First-principles data

formula	symmetry	functional	remark	result
Au (111) on a Li2Te (111) substrate	-	r2SCAN+rVV10	this method failed a lab check: work of separation	work of separation 0.798 J/m²
In (101)–1L BiOCl interface	-	r2SCAN+rVV10	-	unrelaxed work of separation W_sep 0.285 J/m²; interlayer distance 3.29 Å; work function Φ of the contact 3.93 eV; vacuum level change (sheet-covered minus bare surface) 0.413 eV
LaScO3/SrSnO3 interface on PbHfO3(001)	-	a dielectric-dependent hybrid+SOC	-	valence band offset ΔEv (positive if lower in SrSnO3) 0.548 eV; calculated Eg(LaScO3) 6.09 eV; calculated Eg(SrSnO3) 4.01 eV
ZrGe2 on top of CdSe (0001)	-	r2SCAN	-	interface energy per unit area -0.675 J/m²
WO3 (001) grown on triclinic HfZrO4 (001) [baddeleyite (001)]	-	r2SCAN+rVV10 with HSE06 band edges	-	valence band offset ΔEv (positive if lower in HfZrO4) -0.752 eV; conduction band offset ΔEc (positive if lower in HfZrO4) -4.46 eV
P63/mmc Ru(10-10) on P42/mnm MgF2(110), fit 2	-	r2SCAN+rVV10 with HSE06 band edges	this method failed a lab check: a barrier's change between two metals on one substrate	n-type SBH 3.00 eV; p-type SBH 6.63 eV
SrTiO3 (100) on a Bi2GeO5 (100) substrate	-	r2SCAN+rVV10	-	work of separation 1.72 J/m²; d_min (film–substrate) 2.02 Å; interface dipole potential 0.0282 eV
rhodium orthovanadate	I4_1md, no. 109	r2SCAN	-	formation energy -1.83 eV per atom
Pt3Te4 (0001) on a NaH (100) substrate	-	r2SCAN+rVV10	-	d_min (film–substrate) 3.23 Å; interface dipole potential 0.592 eV
Fm-3m LiI(100) on P-4m2 InGaAs2(100) [zincblende (110)], fit 3	-	r2SCAN+rVV10 with HSE06 band edges	-	valence band offset ΔEv (positive if lower in InGaAs2) -1.57 eV; conduction band offset ΔEc (positive if lower in InGaAs2) 2.84 eV
Mo (100) on a Ba2PdF6 (100) substrate	-	r2SCAN+rVV10	this method failed a lab check: work of separation	work of separation 1.28 J/m²
Zn (0001) on a GaP (111)B substrate	-	r2SCAN+rVV10	-	d_min (film–substrate) 2.24 Å; interface dipole potential -0.516 eV
Cu2Mg11S12	P-3m1, no. 164	r2SCAN	-	high-frequency dielectric constant ε∞ (r2SCAN) 5.36
ThNi2RuBe2	Cmmm, no. 65	r2SCAN	-	elastic shear modulus 85 GPa; Young's modulus E 216 GPa
Zr3Si (100) on a Zr3Ge (100) substrate	-	r2SCAN+rVV10	-	work of separation 4.37 J/m²; d_min (film–substrate) 2.75 Å; contact potential difference (CPD) 0.301 eV
P-3m1 Ta2C(10-10) on P63mc InN(10-10), fit 2	-	r2SCAN+rVV10 with HSE06 band edges	this method failed a lab check: a barrier's change between two metals on one substrate	n-type SBH -0.734 eV; p-type SBH 1.42 eV